Q: What does the study of doping limits (r2SCAN, against HSE06's band edges) give for Be1 In2 N4 Si1 in I4̄, #82?
A: The n-type doping limit below the conduction-band bottom is -0.71 eV and the p-type doping limit above the valence-band top is 1.55 eV.

Task: estimate the r2SCAN result for K2Ta5O9 in P4/mmm.
Answer: net magnetic moment 0.00 μB/atom